Calculated properties

Formula	Functional	Remark	Result
Im-3m Na(110) on I4/mmm WSi2(101), fit 4	r2SCAN+rVV10	-	work of separation 1.60 J/m²; shortest distance across 2.75 Å; contact potential -2.20 eV
BaTiO3(010) (Amm2)/Si(110) (Fd-3m), lattice match 3	r2SCAN+rVV10 with HSE06 band edges	-	valence offset (film less substrate) -3.03 eV; conduction offset (film less substrate) -0.631 eV
Au(100) (Fm-3m) grown on MgS(100) (Fm-3m)	r2SCAN+rVV10	-	shortest distance across 2.73 Å; interface dipole 0.998 eV
ZnSnSb2(110) (I-42d)/ScPdSb(110) (F-43m)	r2SCAN+rVV10 with HSE06 band edges	-	valence offset (film less substrate) -0.432 eV; conduction offset (film less substrate) -0.470 eV
BaS(100) (Fm-3m) grown on Ba5Sb4(001) (Cmce)	r2SCAN+rVV10	-	work of separation 0.498 J/m²; shortest distance across 3.11 Å; interface dipole 0.254 eV
BaTiF6(11-20) (R-3m) grown on BaNiF6(11-20) (R-3m)	r2SCAN+rVV10	-	work of separation 0.783 J/m²; shortest distance across 2.76 Å; interface dipole 0.114 eV
Ag(100) (Fm-3m) contact on Sc2Si2O7(010) (C2/m), lattice match 4	r2SCAN+rVV10 with HSE06 band edges	this method failed a lab check: a barrier's change between two metals on one substrate	electron barrier 2.44 eV; hole barrier 3.94 eV
P63mc CdS(10-10) on Pmn21 AgCd2GaS4(010)	r2SCAN+rVV10	-	work of separation 1.07 J/m²; shortest distance across 2.52 Å; interface dipole -0.132 eV